When PbFeO3 [Pm-3m] is calculated with WC, the net magnetic moment μ is 0.72 μB/atom.